Relaxed structures from a DFT study of the aqueous equilibrium [Bi(CH3N5)(OH)(H2O)4]²⁺ ⇌ [Bi(CH3N5)(OH)2(H2O)3]⁺ + H⁺; ligand, in any protonation state: 5-aminotetrazolate

They can include metastable forms and fragments. Learned potentials proposed many of the starting structures.

A dissolved species (1 Bi, 1 C, 9 H, 5 N and 4 O atoms, charge +1, singlet), relaxed in B3LYP-D4 in a continuum of water:
20
pbc="F F F"
Bi -0.964 0.89 -0.593
N 2.133 0.52 1.612
C 1.338 -0.542 1.62
N 0.18 -0.677 0.944
N -0.314 -1.899 1.236
N 0.453 -2.522 2.04
N 1.494 -1.699 2.301
H 1.885 1.275 0.952
H 3.018 0.507 2.109
O -2.384 -1.457 -0.619
O 0.84 2.063 -0.333
O -0.003 -0.096 -2.214
O -1.571 2.583 -2.433
H 2.251 -1.984 2.924
H -1.898 -1.954 0.074
H -3.268 -1.306 -0.247
H 1.353 2.082 -1.158
H -0.564 -0.827 -2.525
H -2.498 2.87 -2.38
H -1.482 2.174 -3.311

A dissolved species (1 Bi, 1 C, 11 H, 5 N and 5 O atoms, charge +1, singlet), relaxed in B3LYP-D4 in a continuum of water:
23
pbc="F F F"
Bi -0.474 -0.696 -1.043
N 1.76 1.61 1.004
C 0.807 1.014 1.708
N -0.089 0.124 1.244
N -0.872 -0.238 2.283
N -0.521 0.364 3.349
N 0.525 1.157 3.023
H 2.402 2.261 1.444
H 1.821 1.359 0.003
O -1.453 1.942 -0.97
O 0.835 -2.329 -0.543
O -2.098 -2.2 0.648
O 1.306 0.47 -1.502
O -0.22 -1.335 -3.557
H 0.987 1.74 3.722
H -2.363 1.943 -0.634
H -1.53 2.289 -1.873
H 1.738 -2.128 -0.838
H -1.71 -3.081 0.767
H -1.91 -1.726 1.485
H 1.075 1.146 -2.16
H 0.703 -1.548 -3.775
H -0.722 -2.136 -3.785

A dissolved species (1 Bi, 1 C, 11 H, 5 N and 5 O atoms, charge +1, singlet), relaxed in B3LYP-D4 in a continuum of water:
23
pbc="F F F"
Bi 0.572 1.176 -0.49
N -3.095 -2.224 2.368
C -2.463 -1.629 1.311
N -1.397 -0.822 1.413
N -1.174 -0.431 0.153
N -2.04 -0.958 -0.664
N -2.876 -1.726 0.027
H -3.664 -3.035 2.137
H -2.536 -2.34 3.209
O 0.698 0.774 1.978
O -0.724 0.502 -2.539
O 1.86 -0.477 -0.808
O 2.796 2.217 0.275
O 1.792 2.108 -2.557
H 1.532 0.346 2.232
H -0.02 0.107 2.148
H -1.378 -0.166 -2.214
H -0.165 0.039 -3.185
H 1.4 -1.312 -0.624
H 2.767 2.445 1.219
H 3.52 1.573 0.195
H 2.694 2.389 -2.329
H 1.903 1.442 -3.256

A dissolved species (1 Bi, 1 C, 7 H, 5 N and 3 O atoms, charge +1, singlet), relaxed in B3LYP-D4 in a continuum of water:
17
pbc="F F F"
Bi -1.198 -1.181 0.694
N 1.515 0.939 -0.962
C 0.293 1.084 -1.462
N -0.808 0.394 -1.108
N -1.843 0.87 -1.839
N -1.449 1.797 -2.617
N -0.12 1.956 -2.407
H 2.297 1.448 -1.363
H 1.666 0.131 -0.345
O -0.876 -2.556 2.792
O -1.052 0.441 2.063
O 0.917 -1.397 0.442
H 0.421 2.646 -2.928
H -0.584 -3.466 2.611
H -0.198 -2.181 3.38
H -0.265 0.977 1.865
H 1.286 -1.902 1.186

A dissolved species (1 Bi, 1 C, 11 H, 5 N and 5 O atoms, charge +1, singlet), relaxed in B3LYP-D4 in a continuum of water:
23
pbc="F F F"
Bi -0.446 -0.692 -1.086
N 1.786 1.592 0.991
C 0.808 1.02 1.679
N -0.098 0.146 1.203
N -0.905 -0.196 2.229
N -0.561 0.404 3.3
N 0.506 1.174 2.989
H 2.429 2.238 1.437
H 1.857 1.339 -0.01
O -1.461 1.93 -0.97
O 0.863 -2.313 -0.55
O -2.101 -2.171 0.589
O 1.338 0.474 -1.529
O -0.157 -1.369 -3.587
H 0.967 1.751 3.694
H -2.044 2.028 -0.2
H -2.036 2.105 -1.733
H 1.767 -2.114 -0.844
H -1.722 -3.053 0.732
H -1.935 -1.687 1.425
H 1.102 1.178 -2.155
H 0.753 -1.653 -3.776
H -0.711 -2.13 -3.826

A dissolved species (1 Bi, 1 C, 11 H, 5 N and 5 O atoms, charge +1, singlet), relaxed in B3LYP-D4 in a continuum of water:
23
pbc="F F F"
Bi -0.486 -0.7 -1.025
N 1.725 1.64 1.012
C 0.792 1.02 1.722
N -0.09 0.113 1.263
N -0.856 -0.268 2.307
N -0.509 0.338 3.372
N 0.518 1.153 3.04
H 2.366 2.291 1.452
H 1.793 1.381 0.013
O -1.451 1.941 -0.984
O 0.824 -2.337 -0.538
O -2.093 -2.216 0.668
O 1.295 0.467 -1.483
O -0.236 -1.333 -3.54
H 0.973 1.744 3.737
H -2.421 1.943 -0.953
H -1.235 2.388 -1.817
H 1.725 -2.138 -0.841
H -1.703 -3.099 0.773
H -1.894 -1.751 1.507
H 1.069 1.127 -2.159
H 0.675 -1.6 -3.748
H -0.782 -2.1 -3.778

A dissolved species with 12 outer waters (1 Bi, 1 C, 33 H, 5 N and 16 O atoms, charge +1, singlet), relaxed in B3LYP-D4 in a continuum of water:
56
pbc="F F F"
Bi -0.824 0.184 0.146
N 2.919 0.617 0.979
C 2.482 -0.645 1.036
N 1.198 -1.04 1.071
N 1.21 -2.388 1.15
N 2.408 -2.835 1.175
N 3.227 -1.767 1.117
H 2.196 1.315 0.746
H 3.872 0.776 0.663
O -2.492 -1.797 -0.729
O 0.475 1.927 0.478
O 0.209 -0.117 -1.716
O -2.325 1.534 -1.171
H 4.27 -1.852 1.026
H -2.21 -2.471 -0.067
H -3.402 -1.502 -0.462
H 0.439 2.529 -0.283
H -0.366 -0.612 -2.348
H -3.087 1.765 -0.577
H -1.906 2.383 -1.492
O 4.985 0.03 -1.382
H 4.131 -0.383 -1.672
H 5.502 0.144 -2.193
O -2.766 1.319 2.842
H -1.934 1.851 2.848
H -2.497 0.375 2.916
O -4.928 -0.884 0.051
H -4.786 0.072 0.257
H -5.589 -0.897 -0.657
O -4.256 1.707 0.673
H -3.721 1.61 1.514
H -4.903 2.41 0.834
O -1.58 -1.575 -3.272
H -1.232 -2.412 -3.613
H -1.998 -1.799 -2.406
O -1.066 3.677 -2.168
H -0.819 4.336 -1.501
H -0.218 3.227 -2.42
O 2.651 -1.222 -2.085
H 2.646 -1.431 -3.03
H 1.765 -0.806 -1.912
O -1.425 -3.289 1.302
H -0.446 -3.148 1.244
H -1.555 -4.225 1.516
O -2.166 -1.37 3.172
H -1.538 -1.489 3.9
H -1.921 -2.061 2.512
O -0.525 2.922 2.755
H 0.13 2.772 3.453
H -0.089 2.611 1.914
O 1.095 2.165 -2.834
H 1.923 2.383 -2.381
H 0.791 1.313 -2.419
O 5.893 -1.688 0.528
H 5.7 -1.034 -0.193
H 6.45 -1.214 1.165

A dissolved species with 12 outer waters (1 Bi, 1 C, 31 H, 5 N and 15 O atoms, charge +1, singlet), relaxed in B3LYP-D4 in a continuum of water:
53
pbc="F F F"
Bi -2.003 -1.523 0.98
N 0.79 -0.085 -1.253
C -0.366 0.598 -1.301
N -1.515 0.275 -0.682
N -2.405 1.249 -0.958
N -1.863 2.137 -1.703
N -0.588 1.762 -1.934
H 1.51 0.126 -1.954
H 0.724 -1.021 -0.831
O -1.854 -2.932 2.983
O -1.438 0.057 2.303
O 0.02 -2.155 0.537
H 0.081 2.36 -2.515
H -1.571 -3.867 2.767
H -1.166 -2.541 3.579
H -1.054 -0.31 3.126
H 0.655 -1.915 1.249
O -4.359 -1.474 2.687
H -4.393 -0.636 3.175
H -3.863 -2.075 3.27
O 1.915 -1.286 2.464
H 2.776 -1.725 2.535
H 2.09 -0.405 2.046
O 2.898 1.125 -2.917
H 3.595 0.758 -3.482
H 3.364 1.531 -2.143
O 2.147 1.066 1.068
H 1.765 0.634 0.274
H 1.391 1.627 1.384
O 0.129 -4.762 0.002
H 1.057 -5.032 -0.061
H 0.149 -3.778 0.179
O 3.904 2.333 -0.67
H 3.347 1.941 0.045
H 4.819 2.141 -0.415
O -0.057 -1.422 4.305
H 0.772 -1.374 3.767
H 0.203 -1.357 5.235
O 1.13 3.188 -3.394
H 0.664 3.251 -4.262
H 1.825 2.497 -3.471
O -0.575 3.529 -5.526
H -1.375 3.651 -4.957
H -0.757 2.734 -6.05
O -1.184 -5.424 2.279
H -0.646 -5.277 1.457
H -0.587 -5.868 2.901
O -2.674 3.964 -3.777
H -2.527 3.375 -3.003
H -3.554 3.728 -4.108
O -0.142 2.342 1.803
H -0.666 1.505 1.941
H -0.536 2.762 1.023

A dissolved species with 12 outer waters (1 Bi, 1 C, 35 H, 5 N and 17 O atoms, charge +1, singlet), relaxed in B3LYP-D4 in a continuum of water:
59
pbc="F F F"
Bi -0.142 0.14 -0.158
N 2.706 1.358 1.976
C 1.538 1.341 2.623
N 0.356 0.973 2.106
N -0.561 1.081 3.086
N -0.015 1.484 4.17
N 1.299 1.655 3.913
H 3.513 1.794 2.411
H 2.663 1.265 0.952
O -0.616 2.799 -0.205
O 1.034 -1.555 0.599
O -2.226 -1.64 0.404
O 1.822 0.904 -0.729
O -0.247 -0.971 -2.449
H 1.962 2 4.651
H -1.592 2.793 -0.327
H -0.206 3.059 -1.06
H 1.974 -1.316 0.625
H -2.564 -1.744 -0.515
H -1.964 -2.544 0.71
H 1.699 1.675 -1.319
H 0.451 -1.649 -2.663
H -1.131 -1.411 -2.484
O 3.461 -0.982 -1.677
H 2.867 -0.244 -1.356
H 4.128 -0.554 -2.233
O -0.741 1.321 -3.832
H -0.466 0.448 -3.456
H -0.7 1.221 -4.795
O -3.129 0.509 1.864
H -2.338 0.735 2.399
H -2.881 -0.327 1.403
O 2.986 2.567 5.874
H 3.406 3.415 5.661
H 3.726 1.966 6.06
O -3.312 0.997 -2.689
H -2.452 1.23 -3.101
H -3.319 1.448 -1.812
O -3.312 2.245 -0.215
H -4.032 2.872 -0.047
H -3.29 1.634 0.571
O -1.332 -4.085 1.297
H -0.818 -3.638 2.009
H -0.67 -4.224 0.586
O -2.877 -1.619 -2.26
H -3.465 -2.191 -2.774
H -3.147 -0.678 -2.452
O 1.761 -2.685 -2.9
H 2.47 -2.099 -2.518
H 2.007 -2.841 -3.823
O 0.837 -3.982 -0.514
H 1.051 -3.82 -1.452
H 0.937 -3.079 -0.108
O 0.903 3.013 -2.484
H 0.355 2.475 -3.108
H 1.211 3.782 -2.985
O 0.218 -2.472 2.99
H 0.544 -2.048 2.15
H -0.337 -1.8 3.412

A dissolved species with 12 outer waters (1 Bi, 1 C, 35 H, 5 N and 17 O atoms, charge +1, singlet), relaxed in B3LYP-D4 in a continuum of water:
59
pbc="F F F"
Bi -0.928 -0.356 -0.651
N 1.838 -0.498 1.986
C 1.188 -1.656 1.828
N 0.216 -1.902 0.934
N -0.218 -3.159 1.157
N 0.431 -3.698 2.118
N 1.321 -2.783 2.557
H 1.733 0.171 1.212
H 2.67 -0.467 2.585
O -2.697 -3.498 -0.311
O 0.814 0.85 -0.328
O -0.018 -1.36 -2.302
O -1.794 1.313 -2.267
H 1.995 -2.979 3.343
H -1.872 -3.473 0.219
H -3.2 -2.68 -0.078
H 1.344 0.999 -1.147
H -0.685 -1.978 -2.677
H -2.072 2.078 -1.697
H -1.1 1.645 -2.906
O -3.173 0.951 1.4
H -2.354 0.934 1.945
H -3.044 1.714 0.797
O 3.145 -3.019 4.569
H 3.62 -2.177 4.372
H 3.805 -3.72 4.457
O 0.11 2.061 -3.982
H 0.155 3.014 -4.153
H 0.965 1.833 -3.54
O -0.784 1.264 2.848
H -0.483 1.985 2.244
H -0.049 0.629 2.841
O -0.075 3.054 0.885
H 0.349 2.309 0.376
H 0.59 3.778 0.95
O -2.462 3.069 -0.339
H -1.587 3.23 0.106
H -2.894 3.933 -0.421
O -2.259 -2.911 -2.917
H -2.414 -3.669 -3.499
H -2.407 -3.236 -1.988
O 2.33 1.24 -2.622
H 3.17 1.721 -2.598
H 2.55 0.295 -2.84
O 2.499 -1.404 -3.11
H 3.031 -1.9 -2.47
H 1.556 -1.481 -2.788
O -4.231 -1.214 -0.003
H -3.854 -0.468 0.518
H -4.154 -0.934 -0.945
O 1.741 5.14 1.101
H 2.107 5.411 0.244
H 2.519 4.913 1.634
O -3.858 -0.614 -2.731
H -3.313 -1.412 -2.916
H -3.219 0.127 -2.727
O 4.161 -0.565 3.81
H 5.044 -0.558 3.405
H 4.206 0.105 4.512
